DFT results

Os on Zr's site in monoclinic ZrO2 (P21/c) (charge +1, spin 3/2, about C1 symmetry, nucleus: O with 1 Os at 1.94 Å and 2 Zr at 2.12 to 2.13 Å, 1.94 Å from the atom with the most spin) was studied in HSE06 hybrid DFT, where its principal component of A(¹⁷O) with the smallest absolute value equals -2.88 MHz, its ¹⁷O principal hyperfine coupling constant (middle by magnitude) equals 3.67 MHz, its oxygen-17 hyperfine interaction tensor eigenvalue farthest from zero equals -11.1 MHz and its core contribution to the ¹⁷O Fermi contact term equals 3.88 MHz.

Within HSE06 hybrid DFT, the N_O-Mg_Al associate in alpha-aluminum oxide (charge -1, spin 1/2, about C1 symmetry, nucleus: O with 4 Al at 1.85 to 1.97 Å, 2.66 Å from the atom with the most spin) is found to have a principal component of A(¹⁷O) with the smallest absolute value of -7.27 MHz, a ¹⁷O principal hyperfine coupling constant (middle by magnitude) of -7.28 MHz, an oxygen-17 hyperfine interaction tensor eigenvalue farthest from zero of -21.2 MHz and a core contribution to the ¹⁷O Fermi contact term of 3.42 MHz.

The Ag_Sn defect in cassiterite (tin dioxide) (charge 0, spin 1/2, about C2h symmetry, nucleus: O with 1 Ag at 2.02 Å and 2 Sn at 2.08 Å, 2.02 Å from the atom with the most spin, mean of 2 alike) was studied in HSE06 hybrid DFT, where its principal component of A(¹⁷O) with the smallest absolute value equals -13.1 MHz, its ¹⁷O principal hyperfine coupling constant (middle by magnitude) equals -13.6 MHz, its oxygen-17 hyperfine interaction tensor eigenvalue farthest from zero equals -31.0 MHz and its core contribution to the ¹⁷O Fermi contact term equals 4.41 MHz.

Within HSE06 hybrid DFT, the F_O-Al_Zr associate in ordered Hf0.5Zr0.5O2 (Pc, no. 7) (polar orthorhombic phase, Hf and Zr in alternate (001) planes, charge +1, spin 1/2, on the O site with 2 Hf and 1 Zr at a mean 2.11 Å, about C1 symmetry, nucleus: O with 1 Al at 1.89 Å, 1 Hf at 2.30 Å and 1 Zr at 2.60 Å, with the most spin) (remark: a lower, rearranged state exists) is found to have a principal component of A(¹⁷O) with the smallest absolute value of 58.1 MHz, a ¹⁷O principal hyperfine coupling constant (middle by magnitude) of 58.6 MHz, an oxygen-17 hyperfine interaction tensor eigenvalue farthest from zero of -272 MHz and a core contribution to the ¹⁷O Fermi contact term of 94.7 MHz.

The Nb_Hf-N_O associate in monoclinic hafnia (P2_1/c, no. 14) (charge +1, spin 1/2, on the O site with 3 Hf at a mean 2.08 Å, about C1 symmetry, nucleus: O with 3 Hf at 2.04 to 2.13 Å, 2.79 Å from the atom with the most spin) was studied in HSE06 hybrid DFT (remark: this charge is never the stable one), where its principal component of A(¹⁷O) with the smallest absolute value equals -2.04 MHz, its ¹⁷O principal hyperfine coupling constant (middle by magnitude) equals -2.21 MHz, its oxygen-17 hyperfine interaction tensor eigenvalue farthest from zero equals -14.4 MHz and its core contribution to the ¹⁷O Fermi contact term equals 3.22 MHz.

Li on Ga's site next to N on O's site in beta-Ga2O3 (C2/m) (charge +2, spin 1/2, on the Ga site with 4 O at a mean 1.84 Å and the O site with 3 Ga at a mean 1.87 Å, about C1 symmetry, nucleus: O with 1 N at 1.34 Å, 1 Li at 1.88 Å and 1 Ga at 2.15 Å, 1.34 Å from the atom with the most spin) was studied in HSE06 hybrid DFT, where its principal component of A(¹⁷O) with the smallest absolute value equals 13.3 MHz, its ¹⁷O principal hyperfine coupling constant (middle by magnitude) equals 16.0 MHz, its oxygen-17 hyperfine interaction tensor eigenvalue farthest from zero equals -88.9 MHz and its core contribution to the ¹⁷O Fermi contact term equals 26.9 MHz.

Within HSE06 hybrid DFT, Fe on Hf's site in HfSiO4 (I41/amd) (charge 0, spin 3, about C1 symmetry, nucleus: O with 1 Si at 1.62 Å, 1 Hf at 2.10 Å and 1 Fe at 2.12 Å, 2.12 Å from the atom with the most spin, mean of 2 alike) (remark: the ground state is unsure) is found to have a principal component of A(¹⁷O) with the smallest absolute value of -4.64 MHz, a ¹⁷O principal hyperfine coupling constant (middle by magnitude) of -5.71 MHz, an oxygen-17 hyperfine interaction tensor eigenvalue farthest from zero of -14.1 MHz and a core contribution to the ¹⁷O Fermi contact term of 2.26 MHz.

The Ru_Ti defect in rutile (titanium dioxide) (charge +2, spin 1, about C2 symmetry, nucleus: O with 1 Ru at 1.80 Å and 2 Ti at 2.13 Å, 1.8 Å from the atom with the most spin) was studied in HSE06 hybrid DFT, where its principal component of A(¹⁷O) with the smallest absolute value equals 3.99 MHz, its ¹⁷O principal hyperfine coupling constant (middle by magnitude) equals 8.24 MHz, its oxygen-17 hyperfine interaction tensor eigenvalue farthest from zero equals -26.9 MHz and its core contribution to the ¹⁷O Fermi contact term equals 9.22 MHz.